DFT results

* bixbyite In2O3 in Ia-3, interstitial N, charge +2, spin 1/2, about C1 symmetry, nucleus: In with 6 O at 2.09 to 2.27 Å, 2.6 Å from the atom with the most spin: PBEsol on HSE06 geometries quadrupole coupling eQVzz/h of ¹¹⁵In 280 MHz, net spin on the atom (in its Voronoi cell) 0.006 electrons